compound  symmetry  system  method  result
rhombohedral Mg₂RuGa₃  R-3m  under biaxial strain of -1% in the (0001) plane  r2SCAN  electronic density of states near the Fermi level (within about 0.2 eV) 0.358 states/eV per atom; ΔE vs. the undeformed cell 1.950 meV per atom; avg. in-plane stress (+ = tension) -1.960 GPa
tetragonal LaGe₂Al₂  I4/mmm  -  HISS  electronic density of states near the Fermi level (within about 0.2 eV) 0.312 states/eV per atom
A15 V3Si  Pm-3n  +1.6% uniaxial strain along [111]  HSE06  electronic density of states near the Fermi level (within about 0.2 eV) 1.096 states/eV per atom; ΔE vs. the undeformed cell 2.686 meV per atom; uniaxial tensile stress (negative in compression) 2.865 GPa
tetragonal MoCo  P4/mmm  at the lattice parameters of MoIr  r2SCAN+SOC  electronic density of states near the Fermi level (within about 0.2 eV) 1.026 states/eV per atom; largest local spin magnetic moment μ_spin 1.763 μ_B; largest orbital moment magnitude on any atom 0.102 μ_B